DFT results

According to r2SCAN ΔSCF on r2SCAN+rVV10 geometries, a C atom (in C4H9O; bonded to 2 H and 2 C; one of 2 alike) of reacted butanal (turned into C4H9O (with H from the slab, on Si)) on Si(100)-(2×1), with one H on each dimer atom (coverage 0.85 per nm²) (remark: other products may be lower) has a C 1s core ionization energy (relative to the vacuum level of the surface with no adsorbate, calibrated using one experimental peak) of 289.22 eV.
According to HSE06 ΔSCF on r2SCAN+rVV10 geometries, a C atom (in C6H20HfN3O3Sn; bonded to 3 H and N; C-N 1.45 Å; one of 4 alike) of the adsorbed product of the step Sn-O-H* + Hf(NMe2)4 → Sn-O-Hf(NMe2)3* + HNMe2 (earlier: SnCl4 binds at O-H and loses Cl as HCl, then H2O replaces the grafted group's Cl with OH, releasing HCl (three times)) on α-cristobalite SiO2(101) with 4.9 single silanols per nm² (coverage 0.61 per nm²) (remark: its lab check passed, but had no case like this; the product may have lower forms) has a C 1s core ionization energy (relative to the vacuum level of the surface with no adsorbate, calibrated using one experimental peak) of 291.11 eV.
At the RPBE ΔSCF on r2SCAN+rVV10 geometries level, a C atom (in C8H10O2Ru; bonded to 3 C and Ru; one of 2 alike) of reacted tricarbonyl(2,3-dimethylbutadiene)ruthenium (split into C8H10O2Ru (on Mo) and CO (on Mo)) on bare Mo(110) slab (0.89 nm⁻² coverage) (remark: its lab check passed, but had no case like this; other products may be lower; a charge-transfer final state, so the main line may lie higher) shows a BE(C 1s) relative to the Fermi edge with single-line experimental calibration of 284.73 eV.
At the PBEsol ΔSCF on r2SCAN+rVV10 geometries level, a C atom (in C2H4O; bonded to 3 H and C) of reacted MeCHO (turned into C2H6NO (with NH2 from the slab, on Si)) on β-Si3N4(0001) with 6.0 NH2 and 6.0 NH per nm² (coverage 0.67 per nm²) (remark: its lab check passed, but had no case like this; other products may be lower) shows a C 1s core ionization energy (relative to the vacuum level of the surface with no adsorbate, calibrated using one experimental peak) of 289.06 eV.